According to SCAN, the (11-20) surface plane of hexagonal LiGaGe (space group P6_3mc) (8.4 Å thick) (remark: doubtful) has a work function of 3.80 eV. According to DFT (PBEsol), zirconium on the tantalum site in tetragonal HfTaNb2C4 (space group P4/mmm) (1 out of 4) has a substitution energy of -0.64 eV. According to WC, a neutral carbon vacancy defect in rhombohedral In2CS (space group R3m) (relative to the pure elements, supercell of 28 atoms) (remark: doubtful: it includes the strain energy of another functional's geometry) has a formation energy of -0.78 eV. According to SevenNet-0 (machine-learned potential), rhombohedral Bi2FeRuO6 (space group R3) (remark: doubtful: the cell and its end members may not have kept one structure) has an energy of mixing from BiRuO3 and BiFeO3 in the R3c structure of -4.465 meV/atom.